Calculated properties

HfO12Pb4Sn2Zr [Amm2, orthorhombic] was studied in PBEsol (remark: doubtful: the cell and its end members may not have kept one structure), where its energy of mixing from Pb2ZrSnO6 and Pb2HfSnO6 in the Pmm2 structure equals 0.009 meV/atom.